First-principles data

tantalum aluminum carbide (Ta2AlC) in P63/mmc, interstitial hydrogen diffusion, no tunneling, in the fastest direction, within the (001) plane
functional: r²SCAN + harmonic transition-state theory
remark: not checked against measurements
log₁₀ D (D in m²/s) at 100 °C: -13.3
log₁₀ D (D in m²/s) at 400 °C: -10.2
log₁₀ D (D in m²/s) at 800 °C: -8.7
effective activation energy of diffusivity, −kB d(ln D)/d(1/T), at 400 °C: 0.51 eV
log₁₀[D₀/(m² s⁻¹)] at 400 °C: -6.3

ZnInGaO4 in R3m, Al on In's site, ordered model, neutral, 1e20 defects/cm³, averaged over directions
functional: r²SCAN + T-matrix and Boltzmann transport
remark: this method missed its lab check; the real, disordered material conducts heat much less well
κL at 200 K: 38.4 W/mK
κL at 400 K: 16.3 W/mK
κL at 600 K: 10.4 W/mK

the gas-phase dissociative electron attachment e⁻ + CuHF → CuH⁻ + F
functional: CCSD(T)//ωB97X-D3(BJ)
remark: not checked against measurements
reaction threshold energy from thermochemistry at 0 K: 2.92 eV

4H-SiC(0001), with one H on each top Si atom, after adsorbing 2.0 HF per nm², 0.98 nm² cell
functional: r²SCAN+rVV10
remark: a rebuilt layer, which a real surface needn't reach; on the hexagonally stacked one of this polytype's two terraces
pre-modification mean Bader charge of surface C that becomes bonded to 1 added H: -2.89 e
Q_Bader (mean, after modification) of surface C bonded to 1 added H: -2.19 e
mean C–Si back-bond length before modification, for back bonds that stay intact, surface C bonded to 1 of the added H: 1.883 Å
avg. C-Si back bond length, modified surface, intact bonds, surface C with 1 added H: 1.867 Å